Computed values

single Ru adatom on the Cu(100) surface whose outermost layer is one-quarter Co
functional: transition-state theory on PBEsol
remark: not checked against measurements; a lower route may have been missed; the added element's arrangement is assumed; the prefactor is assumed, and may be tenfold off
k_ex per path, adatom ↔ surface atom (T = 25 °C): 220 s⁻¹
k_ex per path, adatom ↔ surface atom (T = 100 °C): 25000 s⁻¹
k_ex per path, adatom ↔ surface atom (T = 250 °C): 5.8e+06 s⁻¹
k_ex per path, adatom ↔ surface atom (T = 400 °C): 1.2e+08 s⁻¹